Simulation summary

Formula  Symmetry  Functional  Remark  Average volume per atom [A^3/atom]
BaSrSi  #62  DFT (PBEsol)  -  34.5
ScAgF4  P21/c  DFT (r2SCAN)  -  14.3
HfTi2Se6  #163  rev-vdW-DF2  -  22.6
Al2BNAsP  #8  PET-OMAD-S (machine-learned potential)  -  14.5
Pb5STe3Se  Imm2  BLYP  -  36.4
YRh2Sn  #139  MACE-MPA-0 (machine-learned potential)  doubtful: it relaxed to a cell whose proportions differ from the given one's by over 8%  18.5
Pd5Ag3  #65  DFT (LDA)  -  14.8
AgNi4Sn  #216  PET-OMat-S (machine-learned potential)  -  13.5